Q: What does harmonic transition-state theory on RPBE//rev-vdW-DF2 give for the decomposition of surface-bound CH3CHNCH3 to surface-bound CH3CNCH3 and hydrogen adatom on Ru(10-11)?
A: The log10 of the forward rate coefficient in s⁻¹ at 200 °C is 13.0, the log10 of the forward rate coefficient in s⁻¹ at 300 °C is 13.1, the log10 of the forward rate coefficient in s⁻¹ at 400 °C is 13.1, the log10 k_b (s⁻¹ per site, unit coverages) at 300 °C is 6.0 and the reactive sticking coefficient at 300 °C (log10) is 0.0.

Q: What does harmonic transition-state theory on optB88-vdW//rev-vdW-DF2 give for the decomposition of surface-bound HN(CH3)2 to surface-bound CH3NHCH2 and hydrogen adatom on Rh(111) (remark: the same calculation in rev-vdW-DF2 missed its lab check on barriers)?
A: The log10 of the forward rate coefficient in s⁻¹ at 200 °C is 5.3, the log10 of the forward rate coefficient in s⁻¹ at 300 °C is 6.6, the log10 of the forward rate coefficient in s⁻¹ at 400 °C is 7.5, the log10 k_b (s⁻¹ per site, unit coverages) at 300 °C is 5.4 and the reactive sticking coefficient at 300 °C (log10) is 0.0.

Q: What does harmonic transition-state theory on r2SCAN+rVV10//rev-vdW-DF2 give for the reaction PF* → F* + P* on Si-terminated tetragonal MoSi2(112) (remark: the same calculation in rev-vdW-DF2 missed its lab check on barriers)?
A: The log10 of the forward rate coefficient in s⁻¹ at 200 °C is 7.8, the log10 of the forward rate coefficient in s⁻¹ at 300 °C is 8.6 and the log10 of the forward rate coefficient in s⁻¹ at 400 °C is 9.3.

Task: estimate the harmonic transition-state theory on r2SCAN+rVV10//rev-vdW-DF2 result for SiF2CH3* dissociation into CH3* and SiF2* on Ir(111) (remark: the same calculation in rev-vdW-DF2 missed its lab check on barriers).
Answer: log10 of the forward rate coefficient in s⁻¹ at 200 °C 9.0, log10 of the forward rate coefficient in s⁻¹ at 300 °C 9.5, log10 of the forward rate coefficient in s⁻¹ at 400 °C 9.9 and log10 k_b (s⁻¹ per site, unit coverages) at 300 °C 6.0

Task: estimate the harmonic transition-state theory on RPBE//rev-vdW-DF2 result for the reaction MoH* + H* → Mo* + H2* on Mo/N-terminated β-Mo2N(001) (remark: only an estimate, as no saddle converged).
Answer: log10 k_fwd (s⁻¹ per site, unit coverages) at 200 °C 2.3, log10 k_fwd (s⁻¹ per site, unit coverages) at 300 °C 4.2, log10 k_fwd (s⁻¹ per site, unit coverages) at 400 °C 5.5 and log10 k_b (s⁻¹ per site, unit coverages) at 300 °C 9.2

Q: What does harmonic transition-state theory on optB88-vdW//rev-vdW-DF2 give for the elementary step MoCl5* → MoCl4* + Cl* on O-covered Mo(110) with 6.2 preadsorbed O atoms per nm² (simulation cell of 1.12 nm² in the surface plane) (remark: the same calculation in rev-vdW-DF2 missed its lab check on clean surfaces' barriers; the layer rearranges into a higher form than its reference, and a lower one may exist; it may split as it lands; the saddle has no imaginary mode on a rigid slab; may be too fast, as any rise to the separated fragments isn't counted)?
A: The log10 of the forward rate coefficient in s⁻¹ at 200 °C is 11.8, the log10 of the forward rate coefficient in s⁻¹ at 300 °C is 12.0 and the log10 of the forward rate coefficient in s⁻¹ at 400 °C is 12.0.

Q: What does harmonic transition-state theory on optB88-vdW//rev-vdW-DF2 give for the reaction Ti(CH3CH(CH3)O)(CH3C(CH3)O)* → Ti(CH3CH(CH3)O)* + CH3C(CH3)O* on Al-terminated γ-TiAl(110) (remark: the same calculation in rev-vdW-DF2 missed its lab check on barriers)?
A: The log10 of the forward rate coefficient in s⁻¹ at 200 °C is -3.3, the log10 of the forward rate coefficient in s⁻¹ at 300 °C is -0.5, the log10 of the forward rate coefficient in s⁻¹ at 400 °C is 1.4 and the log10 k_b (s⁻¹ per site, unit coverages) at 300 °C is 4.4.

Task: estimate the harmonic transition-state theory on rev-vdW-DF2 result for O2* → 2 O* on the Al-terminated (100) surface of RuAl (remark: this method missed its lab check on barriers; it probably has a faster way to split; the saddle is mainly another motion than the bond's breaking).
Answer: log10 of the forward rate coefficient in s⁻¹ at 200 °C 11.9, log10 of the forward rate coefficient in s⁻¹ at 300 °C 11.9, log10 of the forward rate coefficient in s⁻¹ at 400 °C 12.0, log10 k_b (s⁻¹ per site, unit coverages) at 300 °C -19.8 and reactive sticking coefficient at 300 °C (log10) 0.0